DFT results

compound  system  method  result
gaseous PCl2(NHMe)  -  PBE0-D3(BJ)  closest P-Cl separation between the central atom and its ligands 2.069 Å; largest P-Cl separation between central P and a ligand Cl 2.092 Å; P-N internuclear separation (center-ligand) 1.654 Å; intrinsic atomic orbital charge on the central P 0.81 e; net Bader charge on the P center 1.81 e
gaseous PCl3⁻  doublet, anion of: phosphorus trichloride  ωB97X-D3(BJ)  shortest P–Cl bond length (central atom to ligand) 2.066 Å; longest centre–ligand distance r_max(P–Cl) 2.352 Å; minimum Cl-P-Cl angle 91 degrees; maximum Cl-P-Cl angle 177 degrees
gaseous PCl5⁺  doublet, in loosely held pieces, cation of: phosphorus pentachloride  ωB97X-D3(BJ)  shortest phosphorus–chlorine distance 1.940 Å
gaseous PCl2(NMe2)  -  PBE0-D3(BJ)  closest P-Cl separation between the central atom and its ligands 2.067 Å; largest P-Cl separation between central P and a ligand Cl 2.101 Å; P-N internuclear separation (center-ligand) 1.656 Å; intrinsic atomic orbital charge on the central P 0.80 e; net Bader charge on the P center 1.80 e